Calculated properties

crystal  space group  case  method  remark  result
SnHfMg2O6  R3  lutetium incorporated on the hafnium sublattice (Lu_Hf), substitution level 1/4  DFT-HSE06  doubtful: the cell isn't fully relaxed  calculated widest gap near the Fermi level 5.205 eV; calculated gap between filled and empty levels 0.000 eV; net spin moment of the cell 1 μB; largest spin moment on one atom 0.146 μB
VTe2  R3m  2D sheet, number of layers: 1  vdW-DF2  -  largest spin moment on one atom 0.994 μB
VKSe2  P63/mmc  (11-20)-oriented surface, 5.2 Å thick film  DFT-PBEsol  doubtful: the cells may differ in a second way, such as a distortion that only some of them made, so their differences needn't come from the stated change  ionization potential 3.69 eV
Pt5S2Se3Te5  P3m1  phosphorus incorporated on the tellurium sublattice (P_Te) (site 4 of 5), substitution level 1/15  rVV10  -  substitution energy 0.30 eV
Mg2ZnSi  Amm2  (010) surface, 5.8 Å film  BLYP  doubtful: it includes the strain energy of another functional's geometry  surface energy 0.60 J/m²
Zn2SiO4-V  -  cobalt incorporated on the silicon sublattice (Co_Si), substitution level 1/4  DFT-r2SCAN  -  substitution energy 6.20 eV
PbO  I4/m  Li substituting for Pb, 1 in 12  DFT-HSE06  doubtful: it includes the strain energy of another functional's geometry  substitution energy 0.03 eV
Cu10In5B5As2S18  P1  far pair  DFT-HSE06  doubtful: it includes the strain energy of another functional's geometry  interaction energy of the pair (negative for attraction) 0.339 eV